First-principles data

uncoated rutile-phase TiO2(110), ordered monolayer of the thiol C11H24S (R-SH → RS* + H*, R = undecyl, H* on a surface anion) / BEEF-vdW on rev-vdW-DF2 geometries (remark: this kind of calculation missed its lab check; sensitive to the slab's thickness; at one density or more, not every molecule is bonded to the surface; at one density or more, protons moved, so the layer isn't quite the equation's product) / packing density with the lowest energy per molecule among 2.61, 3.49 and 5.23: 2.61 molecules/nm²
uncoated rutile-phase GeO2(110), ordered monolayer of the carboxylic acid C11H5F17O2 (R-COOH → RCOO* + H*, R = 1H,1H,2H,2H-perfluorodecyl, H* on a surface anion) / r²SCAN+rVV10 on rev-vdW-DF2 geometries (remark: this kind of calculation missed its lab check; sensitive to the slab's thickness) / packing density with the lowest energy per molecule among 2.24, 2.8 and 3.74: 2.80 molecules/nm²
β-Si3N4(0001) surface bearing 6.0 OH and 6.0 NH per square nanometer, ordered monolayer of the silanetriol C11H27NO3Si (O-H* + R-Si(OH)3 → O-Si(OH)2R* + H2O, R = 11-aminoundecyl) / BEEF-vdW on rev-vdW-DF2 geometries (remark: this kind of calculation missed its lab check; the silanes aren't cross-linked) / optimal packing density in terms of energy per molecule, comparing 2 and 4: 2.00 molecules/nm²
hydroxylated rutile SnO2(110), with 4.7 terminal OH and 4.7 bridging OH per nm², ordered monolayer of the silanetriol C4H12O3Si (O-H* + R-Si(OH)3 → O-Si(OH)2R* + H2O, R = butyl) / r²SCAN+rVV10 on rev-vdW-DF2 geometries (remark: this kind of calculation missed its lab check; sensitive to the slab's thickness; the silanes aren't cross-linked; at one density or more, includes a rearrangement of the surface) / optimal packing density in terms of energy per molecule, comparing 3.11 and 4.66: 3.11 molecules/nm²
adsorbate-free RuAl(110), ordered monolayer of the thiol C8H18S (R-SH → RS* + ½ H2, R = octyl) / BEEF-vdW on rev-vdW-DF2 geometries (remark: this kind of calculation missed its lab check; r2SCAN+rVV10's magnetism here may be an artefact) / packing density with the lowest energy per molecule among 3.19, 3.99 and 5.32: 3.99 molecules/nm²